r2SCAN+U gives FeAl3O6 (space group R-3) an atomic volume of 8.9 Å3/atom.
DFT (PBEsol) predicts that Na2B2F7(BF4) (space group P1) has an atomic volume of 13.4 Å3/atom.
DFT (PBE) gives Sc2Ti3CuSn3 (space group P63/mcm) an atomic volume of 19.5 Å3/atom.
r2SCAN+U+rVV10 gives Cs2VBr6 (space group I4/mmm) an atomic volume of 32.8 Å3/atom.